Q: What does r²SCAN+D4 give for the monoclinic I2Se2V(001) surface [C2/m]?
A: The ionization potential is 5.7 eV.

Q: What does r²SCAN give for the (10-10) facet of hexagonal monosodium phosphoramidate (NaPO3NH3) [P6_3]?
A: The ionization potential is 5.2 eV.

Task: estimate the r²SCAN+rVV10 result for the tetragonal AlHgInS4(100) surface [I-4].
Answer: ionization potential 6.7 eV

Q: What does r²SCAN+rVV10 give for the (101) surface of NdAsTe [Pnma] (remark: 4f levels left out)?
A: The ionization potential is 4.2 eV.